Simulation summary

crystal; symmetry; case; theory; remark; result
Be4Se3S; P-4m2; temperature: 300, grain: 20, mass of: S, mass: 48.9; Boltzmann equation in r²SCAN+rVV10, with S's mass set to 48.9; -; "orientation-averaged phonon thermal conductivity at 300 K from the Boltzmann transport equation using r²SCAN and a modified mass for one element 73.82 W/(m·K); largest principal value of the r2SCAN BTE lattice thermal conductivity tensor at 300 K with the mass of one element artificially altered 81.61 W/(m·K); minimum over directions of the lattice thermal conductivity κ_l at 300 K from r2SCAN Boltzmann transport with mass substitution on one element 58.22 W/(m·K); lattice thermal conductivity anisotropy κ_max/κ_min at 300 K with one element's mass changed (BTE, r2SCAN) 1.40; mean phonon thermal conductivity of the isotopically pure crystal at 300 K from the Boltzmann transport equation in r2SCAN, with the mass of one element altered 132.00 W/(m·K); average phonon linewidth-to-frequency ratio at 300 K from the r2SCAN Boltzmann transport equation with the mass of one element modified 0.25 %"
InCdPS; R3m, no. 160; temperature: 300, mass of: Cd, mass: 65.4; Boltzmann equation in r²SCAN, with Cd's mass set to 65.4; -; "orientation-averaged phonon thermal conductivity at 300 K from the Boltzmann transport equation using r²SCAN and a modified mass for one element 24.85 W/(m·K); largest principal value of the r2SCAN BTE lattice thermal conductivity tensor at 300 K with the mass of one element artificially altered 25.70 W/(m·K); minimum over directions of the lattice thermal conductivity κ_l at 300 K from r2SCAN Boltzmann transport with mass substitution on one element 23.13 W/(m·K); lattice thermal conductivity anisotropy κ_max/κ_min at 300 K with one element's mass changed (BTE, r2SCAN) 1.11; mean phonon thermal conductivity of the isotopically pure crystal at 300 K from the Boltzmann transport equation in r2SCAN, with the mass of one element altered 25.36 W/(m·K); average phonon linewidth-to-frequency ratio at 300 K from the r2SCAN Boltzmann transport equation with the mass of one element modified 1.19 %"
ordered ZnSe0.2S0.8; I-4m2, no. 119; temperature: 300, mass of: Se, mass: 32.1; Boltzmann equation in r²SCAN, with Se's mass set to 32.1; -; "orientation-averaged phonon thermal conductivity at 300 K from the Boltzmann transport equation using r²SCAN and a modified mass for one element 27.75 W/(m·K); largest principal value of the r2SCAN BTE lattice thermal conductivity tensor at 300 K with the mass of one element artificially altered 29.49 W/(m·K); minimum over directions of the lattice thermal conductivity κ_l at 300 K from r2SCAN Boltzmann transport with mass substitution on one element 24.29 W/(m·K); lattice thermal conductivity anisotropy κ_max/κ_min at 300 K with one element's mass changed (BTE, r2SCAN) 1.21; mean phonon thermal conductivity of the isotopically pure crystal at 300 K from the Boltzmann transport equation in r2SCAN, with the mass of one element altered 30.25 W/(m·K); average phonon linewidth-to-frequency ratio at 300 K from the r2SCAN Boltzmann transport equation with the mass of one element modified 1.78 %"
Zr2MgO5; Cmcm, no. 63; temperature: 300, mass of: Mg, mass: 207.0; Boltzmann equation in r²SCAN, with Mg's mass set to 207; -; "orientation-averaged phonon thermal conductivity at 300 K from the Boltzmann transport equation using r²SCAN and a modified mass for one element 5.92 W/(m·K); largest principal value of the r2SCAN BTE lattice thermal conductivity tensor at 300 K with the mass of one element artificially altered 6.98 W/(m·K); minimum over directions of the lattice thermal conductivity κ_l at 300 K from r2SCAN Boltzmann transport with mass substitution on one element 5.34 W/(m·K); lattice thermal conductivity anisotropy κ_max/κ_min at 300 K with one element's mass changed (BTE, r2SCAN) 1.31; mean phonon thermal conductivity of the isotopically pure crystal at 300 K from the Boltzmann transport equation in r2SCAN, with the mass of one element altered 6.01 W/(m·K); average phonon linewidth-to-frequency ratio at 300 K from the r2SCAN Boltzmann transport equation with the mass of one element modified 2.60 %"
HfBa2O4; I4/mmm, no. 139; temperature: 300, mass of: Ba, mass: 40.0; Boltzmann equation in r²SCAN, with Ba's mass set to 40; -; "orientation-averaged phonon thermal conductivity at 300 K from the Boltzmann transport equation using r²SCAN and a modified mass for one element 5.92 W/(m·K); largest principal value of the r2SCAN BTE lattice thermal conductivity tensor at 300 K with the mass of one element artificially altered 6.63 W/(m·K); minimum over directions of the lattice thermal conductivity κ_l at 300 K from r2SCAN Boltzmann transport with mass substitution on one element 4.49 W/(m·K); lattice thermal conductivity anisotropy κ_max/κ_min at 300 K with one element's mass changed (BTE, r2SCAN) 1.47; mean phonon thermal conductivity of the isotopically pure crystal at 300 K from the Boltzmann transport equation in r2SCAN, with the mass of one element altered 5.93 W/(m·K); average phonon linewidth-to-frequency ratio at 300 K from the r2SCAN Boltzmann transport equation with the mass of one element modified 2.83 %"
Al2AgLiSe4; I-4, no. 82; temperature: 300, mass of: Li, mass: 107.9; Boltzmann equation in r²SCAN, with Li's mass set to 107.9; -; "orientation-averaged phonon thermal conductivity at 300 K from the Boltzmann transport equation using r²SCAN and a modified mass for one element 2.08 W/(m·K); largest principal value of the r2SCAN BTE lattice thermal conductivity tensor at 300 K with the mass of one element artificially altered 2.15 W/(m·K); minimum over directions of the lattice thermal conductivity κ_l at 300 K from r2SCAN Boltzmann transport with mass substitution on one element 1.94 W/(m·K); lattice thermal conductivity anisotropy κ_max/κ_min at 300 K with one element's mass changed (BTE, r2SCAN) 1.11; mean phonon thermal conductivity of the isotopically pure crystal at 300 K from the Boltzmann transport equation in r2SCAN, with the mass of one element altered 2.10 W/(m·K); average phonon linewidth-to-frequency ratio at 300 K from the r2SCAN Boltzmann transport equation with the mass of one element modified 2.43 %"
BaMgO2; P3121; temperature: 300, mass of: Mg, mass: 137.0; Boltzmann equation in r²SCAN, with Mg's mass set to 137; -; "orientation-averaged phonon thermal conductivity at 300 K from the Boltzmann transport equation using r²SCAN and a modified mass for one element 3.69 W/(m·K); largest principal value of the r2SCAN BTE lattice thermal conductivity tensor at 300 K with the mass of one element artificially altered 4.33 W/(m·K); minimum over directions of the lattice thermal conductivity κ_l at 300 K from r2SCAN Boltzmann transport with mass substitution on one element 3.37 W/(m·K); lattice thermal conductivity anisotropy κ_max/κ_min at 300 K with one element's mass changed (BTE, r2SCAN) 1.28; mean phonon thermal conductivity of the isotopically pure crystal at 300 K from the Boltzmann transport equation in r2SCAN, with the mass of one element altered 3.72 W/(m·K); average phonon linewidth-to-frequency ratio at 300 K from the r2SCAN Boltzmann transport equation with the mass of one element modified 2.26 %"
LiNbO3-type SnZnO3; R3c, no. 161; temperature: 300, mass of: Zn, mass: 24.3; Boltzmann equation in r²SCAN, with Zn's mass set to 24.3; -; "orientation-averaged phonon thermal conductivity at 300 K from the Boltzmann transport equation using r²SCAN and a modified mass for one element 9.67 W/(m·K); largest principal value of the r2SCAN BTE lattice thermal conductivity tensor at 300 K with the mass of one element artificially altered 10.46 W/(m·K); minimum over directions of the lattice thermal conductivity κ_l at 300 K from r2SCAN Boltzmann transport with mass substitution on one element 9.27 W/(m·K); lattice thermal conductivity anisotropy κ_max/κ_min at 300 K with one element's mass changed (BTE, r2SCAN) 1.13; mean phonon thermal conductivity of the isotopically pure crystal at 300 K from the Boltzmann transport equation in r2SCAN, with the mass of one element altered 9.78 W/(m·K); average phonon linewidth-to-frequency ratio at 300 K from the r2SCAN Boltzmann transport equation with the mass of one element modified 1.87 %"
Zr4MgO9; C2/m, no. 12; temperature: 300, mass of: Zr, mass: 178.5; Boltzmann equation in r²SCAN, with Zr's mass set to 178.5; -; "orientation-averaged phonon thermal conductivity at 300 K from the Boltzmann transport equation using r²SCAN and a modified mass for one element 6.34 W/(m·K); mean phonon thermal conductivity of the isotopically pure crystal at 300 K from the Boltzmann transport equation in r2SCAN, with the mass of one element altered 6.44 W/(m·K); average phonon linewidth-to-frequency ratio at 300 K from the r2SCAN Boltzmann transport equation with the mass of one element modified 2.54 %; wave-like tunneling fraction of the lattice thermal conductivity at 300 K from the Boltzmann transport equation in r2SCAN with the mass of one element altered 12.87 %; relative weight of four-phonon processes in the scattering of heat-conducting phonons at 300 K after changing the mass of one atomic species (r2SCAN Boltzmann transport) 4.3 %; Λ_50 at 300 K (phonon BTE, r2SCAN, mass of one element changed) 28.1 nm"
PbCu2CdSeS3; Cm; temperature: 300, mass of: Pb, mass: 118.7; Boltzmann equation in r²SCAN, with Pb's mass set to 118.7; "without scattering by electrons; metallic, and in good metals electrons carry most of the heat; the lattice part leaves out scattering by electrons, so may be too high"; "orientation-averaged phonon thermal conductivity at 300 K from the Boltzmann transport equation using r²SCAN and a modified mass for one element 4.61 W/(m·K); largest principal value of the r2SCAN BTE lattice thermal conductivity tensor at 300 K with the mass of one element artificially altered 5.32 W/(m·K); minimum over directions of the lattice thermal conductivity κ_l at 300 K from r2SCAN Boltzmann transport with mass substitution on one element 3.70 W/(m·K); lattice thermal conductivity anisotropy κ_max/κ_min at 300 K with one element's mass changed (BTE, r2SCAN) 1.44; mean phonon thermal conductivity of the isotopically pure crystal at 300 K from the Boltzmann transport equation in r2SCAN, with the mass of one element altered 4.66 W/(m·K); BTE-calculated LTC along the a axis at 300 K using r2SCAN with one element assigned a different mass 5.32 W/(m·K)"
Y2SnSe; I41/amd; temperature: 300, mass of: Se, mass: 32.0; Boltzmann equation in r²SCAN, with Se's mass set to 32; "without scattering by electrons; metallic, and in good metals electrons carry most of the heat; the lattice part leaves out scattering by electrons, so may be too high"; "orientation-averaged phonon thermal conductivity at 300 K from the Boltzmann transport equation using r²SCAN and a modified mass for one element 11.08 W/(m·K); largest principal value of the r2SCAN BTE lattice thermal conductivity tensor at 300 K with the mass of one element artificially altered 12.64 W/(m·K); minimum over directions of the lattice thermal conductivity κ_l at 300 K from r2SCAN Boltzmann transport with mass substitution on one element 7.96 W/(m·K); lattice thermal conductivity anisotropy κ_max/κ_min at 300 K with one element's mass changed (BTE, r2SCAN) 1.59; mean phonon thermal conductivity of the isotopically pure crystal at 300 K from the Boltzmann transport equation in r2SCAN, with the mass of one element altered 11.34 W/(m·K); BTE-calculated LTC along the a axis at 300 K using r2SCAN with one element assigned a different mass 12.64 W/(m·K)"
ReCrSrO6; P312, no. 149; temperature: 300, mass of: Re, mass: 52.0; Boltzmann equation in r²SCAN, with Re's mass set to 52; without scattering by spins; "orientation-averaged phonon thermal conductivity at 300 K from the Boltzmann transport equation using r²SCAN and a modified mass for one element 5.07 W/(m·K); largest principal value of the r2SCAN BTE lattice thermal conductivity tensor at 300 K with the mass of one element artificially altered 5.85 W/(m·K); minimum over directions of the lattice thermal conductivity κ_l at 300 K from r2SCAN Boltzmann transport with mass substitution on one element 3.49 W/(m·K); lattice thermal conductivity anisotropy κ_max/κ_min at 300 K with one element's mass changed (BTE, r2SCAN) 1.68; mean phonon thermal conductivity of the isotopically pure crystal at 300 K from the Boltzmann transport equation in r2SCAN, with the mass of one element altered 5.08 W/(m·K); BTE-calculated LTC along the a axis at 300 K using r2SCAN with one element assigned a different mass 5.85 W/(m·K)"